At the r2SCAN level, a BaW gate electrode on a-Al₂O₃ (remark: a learned potential made the glass) shows a work function Φ of the detached electrode of 2.28 eV and a W_sep (unrelaxed) of 2.16 J m⁻². According to r2SCAN, a Pt₃Ba gate electrode on a-Al₂O₃ (remark: a learned potential made the glass) has a work function Φ of the detached electrode of 2.00 eV and a W_sep (unrelaxed) of 1.23 J m⁻². According to r2SCAN, a PbW gate electrode on a-ZrO₂ (remark: a learned potential made the glass) has a work function Φ of the detached electrode of 3.98 eV and a W_sep (unrelaxed) of 0.225 J m⁻². According to r2SCAN, MgNb on amorphous Al2O3 (remark: a learned potential made the glass) has a work function Φ of the detached electrode of 3.38 eV and a W_sep (unrelaxed) of 1.72 J m⁻². According to r2SCAN, a HfSb gate electrode on a-Al₂O₃ (remark: a learned potential made the glass) has a work function Φ of the detached electrode of 4.03 eV and a W_sep (unrelaxed) of 1.08 J m⁻². At the r2SCAN level, an Al₃Ir gate electrode on a-HfO₂ (remark: a learned potential made the glass) shows a work function Φ of the detached electrode of 4.11 eV and a W_sep (unrelaxed) of 2.18 J m⁻². According to r2SCAN, a Ba₃Pt gate electrode on a-HfO₂ (remark: a learned potential made the glass) has a work function Φ of the detached electrode of 2.27 eV. At the r2SCAN level, an Al₃Co gate electrode on a-HfSiO₄ (remark: a learned potential made the glass) shows a work function Φ of the detached electrode of 4.18 eV and a W_sep (unrelaxed) of 1.02 J m⁻². According to r2SCAN, a MoW gate electrode on a-HfO₂ (remark: a learned potential made the glass) has a work function Φ of the detached electrode of 4.12 eV and a W_sep (unrelaxed) of 2.67 J m⁻². According to r2SCAN, Co3Hf on amorphous Al2O3 (remark: a learned potential made the glass) has a work function Φ of the detached electrode of 3.83 eV and a W_sep (unrelaxed) of 2.56 J m⁻². At the r2SCAN level, AuW on amorphous HfO2 (remark: a learned potential made the glass) shows a work function Φ of the detached electrode of 4.58 eV and a W_sep (unrelaxed) of 0.936 J m⁻². According to r2SCAN, Co3Nb on amorphous ZrO2 (remark: a learned potential made the glass) has a work function Φ of the detached electrode of 4.13 eV and a W_sep (unrelaxed) of 2.74 J m⁻². At the r2SCAN level, a TiSi gate electrode on a-ZrO₂ (remark: a learned potential made the glass) shows a work function Φ of the detached electrode of 3.59 eV and a W_sep (unrelaxed) of 2.43 J m⁻². At the r2SCAN level, an In₃Hf gate electrode on a-ZrO₂ (remark: a learned potential made the glass) shows a work function Φ of the detached electrode of 3.90 eV and a W_sep (unrelaxed) of 1.11 J m⁻². According to r2SCAN, a W₃Rh gate electrode on a-ZrO₂ (remark: a learned potential made the glass) has a work function Φ of the detached electrode of 4.39 eV and a W_sep (unrelaxed) of 3.05 J m⁻². At the r2SCAN level, a Ta gate electrode on a-ZrO₂ (remark: a learned potential made the glass) shows a work function Φ of the detached electrode of 4.01 eV and a W_sep (unrelaxed) of 4.04 J m⁻². According to r2SCAN, Zr3Ni on amorphous ZrO2 (remark: a learned potential made the glass) has a work function Φ of the detached electrode of 3.52 eV and a W_sep (unrelaxed) of 3.93 J m⁻². At the r2SCAN level, a Ti₃Mo gate electrode on a-Al₂O₃ (remark: a learned potential made the glass) shows a work function Φ of the detached electrode of 3.58 eV and a W_sep (unrelaxed) of 3.70 J m⁻². According to r2SCAN, a Zr₃Mo gate electrode on a-HfO₂ (remark: a learned potential made the glass) has a work function Φ of the detached electrode of 3.43 eV and a W_sep (unrelaxed) of 3.65 J m⁻².